DFT results

Within DFT (r2SCAN), an In atom (bonded to 5 O; to 6 O without the defect; 2.42 Å from the defect) at an O vacancy (charge +2; the missing O was bonded to 1 In, 1 Ga and 2 Zn; nearest metals Zn at 2.2 Å, Zn at 2.4 Å, In at 2.4 Å, Ga at 3.0 Å and In at 3.6 Å) in amorphous InGaZnO₄ (remark: not checked against measurements; a learned potential made the glass; includes a lasting rearrangement of the glass; without the cell's charged background, about 0.2 eV higher per unit of positive charge; with the core hole its sign may differ) is found to have an initial-state In 1s binding-energy shift (relative to its element's mean in the defect-free film) of 0.36 eV and an initial-state In 1s binding-energy shift (relative to the same atom without the defect) of 0.23 eV.